We ran DFT-r2SCAN on the 180° domain wall on (110) in polar orthorhombic (Pca21) Hf0.75Zr0.25O2 (with the tetragonal pattern reversed and the polar layers in register, cations ordered with one Zr in each 12-atom cell) (remark: not checked against measurements) and found that its domain wall formation energy (DWE) is 189.2 mJ/m², its wall-migration energy barrier for a single step of the entire wall, with O moving across the cation plane is 50.8 mJ/m² and its ΔP across the domain wall (oxygen crossing the cation plane) is 137.8 μC cm⁻².